Computed values

- TaW2N3 [P-6m2], (11-20) surface, 8.7 Å film: GGA-PBE mean distance to the nearest neighbour 2.127 Å, distance between the film's outermost nuclei 7.172 Å, shortest distance between two atoms 2.058 Å
- NbAsP [Cm]: GGA-PBEsol formation energy -0.68 eV per atom
- Ta3Mn3Sn2 [P-6m2, hexagonal]: GGA-PBEsol net magnetic moment 0.62 μB per atom
- wurtzite GaAs(10-10) slab [P6_3mc, hexagonal], 10.4 Å film: GGA-PBEsol mean distance to the nearest neighbour 2.432 Å, distance between the film's outermost nuclei 8.646 Å, shortest distance between two atoms 2.377 Å
- Fe3Al, slab model of the (110) surface, about 8 Å thick, with Ru for the outermost Fe: r²SCAN (remark: doubtful) work function 4.71 eV
- ordered AlS0.5Se0.5 [P-6m2, hexagonal]: r2SCAN+D4 volume 23.5 Å³ per atom
- Mn2Fe3 [Immm]: GGA-PBE (remark: doubtful) volume 11.0 Å³ per atom
- PtNiAl2 [I4/mmm, tetragonal], neutral Ni_Al (site 2 of 2), 32-atom cell: DFT-LDA density of states within about 0.4 eV of the Fermi level 0.461 states/eV per atom